First-principles data

crystal; space group; case; theory; remark; result
InAlGa2O6; R3, No. 146; -; GGA-PBE; -; harmonic average of the effective mass of holes over crystal directions 1.589 m_0
Sn2SiGeO8; Immm, No. 71; -; GGA-PBE; -; "harmonic average of the effective mass of holes over crystal directions 1.546 m_0; highest Gamma-point phonon wavenumber of the calculated cell 756.3 cm^-1; enthalpy of mixing ΔH_mix from the Cmmm end members SnGeO4 and SnSiO4 3.829 meV per atom"
Mg8S6TeSe; Pm, No. 6; -; GGA-PBEsol; doubtful; harmonic average of the effective mass of holes over crystal directions 0.674 m_0
zinc silicon nitride; R3m, No. 160; -; GLLB-SC; -; harmonic average of the effective mass of holes over crystal directions 0.736 m_0
WSTe; R3m; sheet, 1 layer; PBE+D3(BJ); -; harmonic average of the effective mass of holes over crystal directions 8.213 m_0
3R-molybdenum(IV) sulfide; R3m, No. 160; sheet, 5 layers; GGA-PBEsol; -; harmonic average of the effective mass of holes over crystal directions 0.689 m_0
GaAlCl6; C2, No. 5; sheet, 1 layer; PBE+D3(BJ); doubtful; harmonic average of the effective mass of holes over crystal directions 1.081 m_0
MoV2O8; Cm, No. 8; sheet, 2 layers; rVV10; -; harmonic average of the effective mass of holes over crystal directions 8.184 m_0
Zn6Se3Te2S; P1, No. 1; -; PBE+D3(BJ); -; harmonic average of the effective mass of holes over crystal directions 0.412 m_0
Al2Ga2InAs5; Cm, No. 8; -; PBE+D3(BJ); -; harmonic average of the effective mass of holes over crystal directions 0.101 m_0
CdZn3S3Se; Amm2, No. 38; -; PBE+D3; -; "harmonic average of the effective mass of holes over crystal directions 0.337 m_0; highest Gamma-point phonon wavenumber of the calculated cell 311.4 cm^-1"
ZnCdSc4O8; R3m; -; GGA-PBEsol; doubtful; harmonic average of the effective mass of holes over crystal directions 2.071 m_0
Nb2SeS3Br4; Cm, No. 8; sheet, 1 layer; PBE+D3(BJ); doubtful; harmonic average of the effective mass of holes over crystal directions 2.155 m_0
SnGeSi2O8; Immm, No. 71; -; r²SCAN+D3(BJ); -; harmonic average of the effective mass of holes over crystal directions 1.341 m_0
Al4GaInP6; C222, No. 21; -; PBE+D3; -; harmonic average of the effective mass of holes over crystal directions 0.300 m_0
CdAgAsO4; Cmcm; -; RPBE; doubtful: the gap is so narrow that the bands may be inverted; harmonic average of the effective mass of holes over crystal directions 1.708 m_0
Ga5AlIn2As8; Cm, No. 8; -; SCAN; -; harmonic average of the effective mass of holes over crystal directions 0.071 m_0
BiSbSeTe2; P2/m, No. 10; sheet, 1 layer; r²SCAN+D3(BJ); doubtful; harmonic average of the effective mass of holes over crystal directions 0.268 m_0
SnPbZrTiO6; R3m; -; LDA+U; -; harmonic average of the effective mass of holes over crystal directions 0.626 m_0
Al5GaSb5As; Pm, No. 6; -; GGA-PBE; -; harmonic average of the effective mass of holes over crystal directions 0.160 m_0
SnMg2GeO6; R3, No. 146; -; GGA-PBE; doubtful; harmonic average of the effective mass of holes over crystal directions 2.262 m_0
Si3Ge3N8; C2, No. 5; -; r²SCAN; doubtful; harmonic average of the effective mass of holes over crystal directions 1.391 m_0
Al4N3F3; C2, No. 5; -; GGA-PBEsol; -; harmonic average of the effective mass of holes over crystal directions 1.925 m_0
Al2In3P3As2; Cm, No. 8; -; GGA-PBEsol; -; harmonic average of the effective mass of holes over crystal directions 0.179 m_0